Computed values

Compound & Space group & Functional & Net moment [μB/atom] \\
\hline
SnGeO4 & Cmmm & r2SCAN meta-GGA & 0.00 \\